Computed values

Li₂CuSb (space group F4̄3m) by PBEsol → Poisson's ratio (Hill average) 0.229, longitudinal speed of sound in a polycrystal 4.529 km/s, transverse speed of sound in a polycrystal 2.687 km/s, elastic Debye temperature 357.4 K
Ru₂CuAl (space group Pmm2) by r²SCAN → Poisson's ratio (Hill average) 0.349, longitudinal speed of sound in a polycrystal 5.957 km/s, transverse speed of sound in a polycrystal 2.868 km/s, elastic Debye temperature 405.6 K